Computed values

compound & symmetry & case & theory & remark & result \\
\hline
Sr$_{3}$Si$_{6}$N$_{2}$O$_{12}$ & P-3 & - & r2SCAN & - & D$_{calc}$ 3.669 g/cc; average nearest-neighbour interatomic distance 1.757 Å; lattice constant a 7.397 Å; unit cell dimension c 6.222 Å; average distance between Sr and its 6 nearest neighbours 2.724 Å \\
orthorhombic chromium monoboride & - & substitutional W impurity at the Cr site, site fraction 1/12 & PBEsol & - & substitution energy E$_{sub}$ 0.54 eV \\
BaSiN2 & Cmce & (001) surface, 3.8 Å film & PBE & - & VBM depth below vacuum 2.73 eV \\
scandium oxide (Sc$_{2}$O$_{3}$) & R-3c & substitutional As impurity at the O site, site fraction 1/24 & PBE & - & lattice constant a 5.435 Å; unit cell dimension c 14.56 Å; average nearest-neighbor distance at the 4-coordinate dopant site 2.500 Å; per-atom volume change ΔV/V$_{0}$ 4.040 % \\
Sc2In2AlN5 & C2/m & - & PBEsol & - & volume per atom 11.2 Å3/atom \\
Zr$_{2}$InC MAX phase & - & neutral N interstitial defect, 32-atom supercell & PBEsol & - & density of electronic states g(E) within roughly 0.4 eV on either side of the Fermi level 0.361 states/eV per atom \\
Al4SnSiO10 & Amm2 & - & MACE-MPA-0 (machine-learned potential) & - & volume per atom 10.4 Å3/atom \\
MoNiP & P-62m & substitutional As impurity at the P site (3-fold site), site fraction 1/9 & PBE & - & lattice constant a 5.879 Å; unit cell dimension c 3.762 Å; average nearest-neighbor distance at the 3-coordinate dopant site 2.307 Å; per-atom volume change ΔV/V$_{0}$ 1.172 % \\
NbTi$_{3}$O$_{8}$ & Cmmm & - & optB88-vdW & doubtful & density of electronic states g(E) within roughly 0.4 eV on either side of the Fermi level 0.359 states/eV per atom \\
Cd$_{2}$HgSe$_{2}$S & P3m1 & - & Stillinger-Weber (force field) & - & volume per atom 26.9 Å3/atom \\
GeTiO$_{4}$ & Cmmm & substitutional vanadium impurity at the Ti site, site fraction 1/4 & PBEsol & - & computed max. energy gap near E$_{F}$ 0.649 eV; computed HOMO-LUMO energy gap ΔE$_{HL}$ 0.083 eV \\
cubic MnZrF6 & Fm-3m & - & r2SCAN & - & max. atomic spin moment m$_{s}$ 4.631 μB \\
SnSiO$_{4}$ & C2 & - & PBE+D3(BJ) & doubtful & directionally averaged hole effective mass (harmonic mean) 5.870 m₀ \\
ZrSiC$_{2}$ & P3m1 & - & LDA & - & computed max. energy gap near E$_{F}$ 0.726 eV; computed HOMO-LUMO energy gap ΔE$_{HL}$ 0.726 eV \\
GaAl & Cmmm & - & PBEsol & - & volume per atom 16.9 Å3/atom \\
TaNb3Mo2 & P-3m1 & - & PBE & - & density of electronic states g(E) within roughly 0.4 eV on either side of the Fermi level 0.835 states/eV per atom \\